Calculated properties

Compound  Case  Functional  Remark  Overall reaction barrier, maximum energy rise from any state to a subsequent state, including product desorption [eV]
Si(100)-(2×1), with one H on each dimer atom  reaction Si-H* + Sb(NMe2)3 → Si-Sb(NMe2)2* + HNMe2 (ligand exchange on a hydrogen-ended surface), 1.18 nm² cell  rev-vdW-DF2//r²SCAN+rVV10  not checked against measurements; includes a rearrangement after desorption  0.45